Calculations on an ultrathin sheet of VTe2 (vanadium telluride) (in-plane ε_xx = ε_yy = +2%) with r²SCAN yield a work function φ of 5.18 eV.

Calculations on an ultrathin sheet of TaWS2Se2 with GGA-PBEsol (remark: doubtful) yield a work function φ of 5.58 eV.

Calculations on an ultrathin sheet of MoReS4 (molybdenum rhenium sulfide) (in-plane ε_xx = ε_yy = +0.8%) with r²SCAN yield a work function φ of 4.63 eV.

With DFT-LDA, we obtain for an ultrathin sheet of GeBiSbS4 (in-plane ε_xx = ε_yy = +0.8%) (remark: doubtful) a work function φ of 6.18 eV.

Calculations on a sheet of W2Mo2STe7 (+0.75% biaxial strain in its plane) with PBE+D3(BJ) (remark: doubtful) yield a work function φ of 4.43 eV.

With GGA-PBEsol, we obtain for a sheet of Ga2SeTe2 a work function φ of 5.07 eV.

With revPBE+D3(BJ), we obtain for an ultrathin sheet of SnCuO2 (tin copper oxide) (remark: doubtful) a work function φ of 4.86 eV.

Calculations on a sheet of TiMoTe4 with DFT-LDA yield a work function φ of 5.01 eV.

With GGA-PBEsol, we obtain for an ultrathin sheet of TiSSe (uniaxial strain ε_yy = -1.2%, y in-plane and ⊥ shortest lattice vector) a work function φ of 5.52 eV.

Calculations on an ultrathin sheet of WNbTe4 (tungsten niobium telluride) (in-plane ε_xx = ε_yy = -1%) with DFT-LDA yield a work function φ of 5.02 eV.

With rSCAN, we obtain for an ultrathin sheet of TiReS4 (titanium rhenium sulfide) (in-plane ε_xx = ε_yy = +1.5%) a work function φ of 6.05 eV.

Calculations on an ultrathin sheet of C with SCAN (remark: doubtful) yield a work function φ of 4.23 eV.

Calculations on an ultrathin sheet of WMoSe6 (tungsten molybdenum selenide) with GGA-PBE yield a work function φ of 4.83 eV.

Calculations on an ultrathin sheet of HfSnS2Se2 (uniaxial strain ε_yy = +3%, y in-plane and ⊥ shortest lattice vector) with GGA-PBE (remark: doubtful) yield a work function φ of 5.80 eV.

With PBE+SOC, we obtain for an ultrathin sheet of PtSeTe (remark: doubtful) a work function φ of 4.92 eV.

With DFT-LDA, we obtain for a sheet of NaGaSSe (remark: doubtful) a work function φ of 7.61 eV.

Calculations on a sheet of AsTaSe4 with GGA-PBEsol (remark: doubtful) yield a work function φ of 5.26 eV.

With GGA-PBEsol, we obtain for an ultrathin sheet of Sn2Ge2S4TeSe3 (in-plane ε_xx = ε_yy = +1.6%) (remark: doubtful: the k-mesh, or the interpolation on it, may be too coarse) a work function φ of 5.76 eV.

Calculations on a sheet of Re3S5Se with PW91 (remark: doubtful) yield a work function φ of 4.21 eV.

With GGA-PBE, we obtain for an ultrathin sheet of Cd2AsBr (remark: doubtful) a work function φ of 4.61 eV.

Calculations on an ultrathin sheet of SnReS4 (tin rhenium sulfide) with GGA-PBEsol yield a work function φ of 5.53 eV.

With DFT-LDA, we obtain for an ultrathin sheet of InNbS3 (indium niobium sulfide) (in-plane ε_xx = ε_yy = +1.5%) (remark: doubtful) a work function φ of 4.48 eV.

Calculations on an ultrathin sheet of Zr2Se3S (in-plane ε_xx = ε_yy = -3%) with DFT-LDA yield a work function φ of 5.45 eV.

With GGA-PBE, we obtain for an ultrathin sheet of SnZrS2Te2 (in-plane ε_xx = ε_yy = +0.75%) (remark: doubtful) a work function φ of 5.09 eV.

Calculations on an ultrathin sheet of WTe2 (tungsten telluride) (in-plane ε_xx = ε_yy = +0.75%) with GGA-PBEsol yield a work function φ of 4.49 eV.

Calculations on an ultrathin sheet of TiPO3 with DFT-LDA yield a work function φ of 5.15 eV.

With WC, we obtain for an ultrathin sheet of TaSe2 (tantalum selenide) (uniaxial strain ε_yy = -2%, y in-plane and ⊥ shortest lattice vector) a work function φ of 5.40 eV.

With rSCAN, we obtain for an ultrathin sheet of Nb2Se2STe (remark: doubtful) a work function φ of 5.42 eV.

With r²SCAN, we obtain for an ultrathin sheet of CdSnS3 (cadmium tin sulfide) (remark: doubtful) a work function φ of 6.87 eV.

With WC, we obtain for a sheet of NbS2 a work function φ of 6.12 eV.

With GGA-PBE, we obtain for an ultrathin sheet of Nb3SnSe2S6 (in-plane ε_xx = ε_yy = +6%) a work function φ of 5.51 eV.

With MS2, we obtain for an ultrathin sheet of NbAsBr (remark: doubtful) a work function φ of 4.13 eV.